| Compound | Symmetry | Case | Functional | Remark | Substitution energy [eV] |
|---|---|---|---|---|---|
| monoclinic Cu8Y3Mg | Cm, no. 8 | Ag replacing Cu (site 3 of 4), 1 out of 24 | r2SCAN+SOC | doubtful: it includes the strain energy of another functional's geometry | 0.14 |
| BaH5O3Br | P4/nmm | S substituting for Br, 1 in 4 | r2SCAN+D3(BJ) | - | 2.94 |
| trigonal ordered Hf0.6Zr0.4S1.8Se0.2 | P3m1, no. 156 | P replacing S (site 7 of 9), 1 out of 27 | PBEsol | doubtful: it includes the strain energy of another functional's geometry | 2.71 |
| orthorhombic calcium zirconium trioxide | Pnma, no. 62 | Si replacing O (3-fold site), 1 out of 24 | MACE-MPA-0 (machine-learned potential) | - | 10.03 |
| cubic CuNi4La | F-43m, no. 216 | Cd replacing Cu, 1 out of 4 | PBEsol | - | -0.66 |
| rhombohedral AgAu2RhMg4 | R-3m, no. 166 | Sn replacing Mg (next to 3 Ag, 4 Au, 6 Mg and 1 Rh), 1 out of 16 | r2SCAN+SOC | doubtful: it includes the strain energy of another functional's geometry | 0.70 |
| NaInSb | P1 | Te substituting for Sb (8-fold site), 1 in 12 | r2SCAN | doubtful | -0.33 |
| Rb2CdPb | Cmcm | Bi substituting for Pb, 1 in 8 | LDA | doubtful: it includes the strain energy of another functional's geometry | -0.62 |
| Ta3Cr8Ga | P3m1 | Fe substituting for Cr (site 2 of 4), 1 in 24 | revTPSS | doubtful: it includes the strain energy of another functional's geometry | -0.33 |
| ZrTiCu | P4/nmm | Hf substituting for Ti, 1 in 8 | r2SCAN | - | 0.00 |
| cubic AlW3 | Pm-3n, no. 223 | Zn replacing Al, 1 out of 8 | BEEF-vdW | doubtful: it includes the strain energy of another functional's geometry | 1.08 |
| tetragonal Sn2Rh | I4/mcm, no. 140 | Sc replacing Sn, 1 out of 16 | PBEsol | - | -1.22 |
| tetragonal FeRuCaP2 | I-4m2, no. 119 | Te replacing P, 1 out of 10 | r2SCAN | - | 2.12 |
| Mo2AlC | R3m | Ta substituting for Mo (site 2 of 2), 1 in 14 | optB88-vdW | doubtful: it includes the strain energy of another functional's geometry | -0.85 |
| monoclinic Ga3Sc5 | C2/m, no. 12 | Al replacing Ga (site 2 of 2), 1 out of 12 | PBEsol | - | 0.66 |
| thortveitite-type scandium pyrosilicate | - | Fe replacing Sc, 1 out of 8 | r2SCAN | - | 6.16 |